* α-TeO2 (P41212), interstitial Mn: HSE06 (remark: this charge state isn't settled) dNN(Mn–O) at q = +4 1.75 Å, dNN(Mn–O) at q = +3 1.84 Å, dNN(Mn–O) at q = +2 2.03 Å, dNN(Mn–O) at q = -1 1.84 Å, dNN(Mn–O) at q = -2 1.96 Å
* hafnon (hafnium orthosilicate), interstitial Mn atom: DD-RSH-CAM dNN(Mn–O) at q = -3 2.02 Å